Simulation summary

## 2×1-reconstructed (100) face of silicon with one hydrogen atom chemisorbed on every dimer atom, band of the symmetric Mo-O stretch of O bonded to Mo (one mode per cell) at the reacting site after the step Si-H* + MoO2Cl2 → Si-MoO2Cl* + HCl, 1.2 nm² cell
r²SCAN+rVV10 results
remark: not checked against measurements; this method's intensities are noisy on Si and Ge, and weak ones by twofold or more; the product may have lower forms
integrated IR absorption intensity per cell, polarised along the surface normal: 36 km/mol